First-principles data

DFT (LDA) run on Zr3NbC4 (space group Cmmm) finished: electronic density of states near the Fermi level (within about 0.4 eV) = 0.262 states/eV per atom
HISS run on Ti2SnPtSe8 (space group C2/m), ultrathin sheet, number of layers: 1 finished: theoretical energy gap = 0.88 eV
DFT-PBEsol run on Fe2Ru4MgGa (space group P4/mmm) finished: cell length a = 4.196 Å, c-axis lattice parameter = 5.947 Å, density = 9.672 g/cc, mean NN distance = 2.561 Å, average distance between Mg and its 14 nearest neighbours = 2.755 Å
DFT-HSE06 run on MgScZr2 (space group P4mm), (110) facet, slab thickness = 6.7 Å finished: theoretical energy gap = 0.00 eV
vdW-DF-cx run on Ca5GaGe2 (space group I4/mcm), neutral Ga vacancy, 32-site supercell, all Δμ = 0 relative to the elemental phases (remark: doubtful: it includes the strain energy of another functional's geometry) finished: energy of formation = 1.63 eV
PBEsol+DMFT run on MnNiF6 (space group R-3), (11-20) facet, slab thickness = 12.4 Å finished: maximum PM-phase persistent d-shell moment = 2.956 μ_B, maximum equal-time d-shell moment = 3.078 μ_B
SCAN+rVV10 run on YScPd4Sn2 (space group R-3m), Al substitutional on Sn, 1-in-8 replacement (remark: doubtful: it includes the strain energy of another functional's geometry) finished: substitution energy = -0.51 eV
BEEF-vdW run on Sr4TiRuO8 (space group Cmmm) (remark: doubtful: it includes the strain energy of another functional's geometry) finished: alloy formation enthalpy from the I4/mmm parent compounds Sr2TiO4 and Sr2RuO4 = -6.877 meV/atom